Simulation summary

formula; case; theory; remark; result
SiOCH model surface of methylated a-SiO₂ (2.8 Si-CH₃/nm², 1.4 OH/nm²); SiCl4 adsorbed, lateral cell area: 1.45 nm²; r²SCAN+rVV10; "one patch of a glass that a learned potential made; the slab may have a lower form"; "shortest distance from the molecule's Cl to the surface's H 2.40 Å; net Bader charge on the adsorbed molecule 0.02 e"
a-HfO₂ with an OH site density of 6.7 sites/nm²; "dichlorobis(cyclopentadienyl)hafnium adsorbed on a full inhibitor layer of (dimethylamino)trimethylsilane (bound by SiMe3(NMe2) + H* → SiC3H9* + C2H7N; 2.5 per nm²), less one molecule per cell,, lateral cell area: 1.19 nm²"; r²SCAN+rVV10; one patch of a glass that a learned potential made; "shortest distance from the molecule's Cl to the surface's H 2.44 Å; precursor Hf height relative to the top of the undisturbed layer (highest heavy atom) -0.7 Å; net Bader charge on the adsorbed molecule 0.01 e"
a-TiO₂ with an OH site density of 4.1 sites/nm²; "MoCl5 adsorbed on a full inhibitor layer of (dimethylamino)trimethylsilane (bound by SiMe3(NMe2) + H* → SiC3H9* + C2H7N; 3.4 per nm²), less one molecule per cell,, lateral cell area: 1.46 nm²"; r²SCAN+rVV10; one patch of a glass that a learned potential made; "shortest distance from the molecule's Cl to the surface's H 2.55 Å; shortest distance from the molecule's Mo to the surface's O 2.25 Å; precursor Mo height relative to the top of the undisturbed layer (highest heavy atom) -1.3 Å; net Bader charge on the adsorbed molecule -0.12 e"
disordered RuO2 layer on Ru(0001), with 3.8 OH per nm² (a model of ruthenium's native oxide); "MoCl5 adsorbed on a full inhibitor layer of acetic acid (bound by AcOH + OH* → C2H3O2* + H2O; 3.8 per nm²), less one molecule per cell,, 1.57 nm² cell"; r²SCAN+rVV10; "one patch of a glass that a learned potential made; the reference layer relaxed to a lower form"; "shortest distance from the molecule's Cl to the surface's H 2.00 Å; shortest distance from the molecule's Cl to the surface's Ru 2.40 Å; shortest distance from the molecule's Mo to the surface's O 1.90 Å; precursor Mo height relative to the top of the undisturbed layer (highest heavy atom) -1.3 Å; net Bader charge on the adsorbed molecule -0.36 e"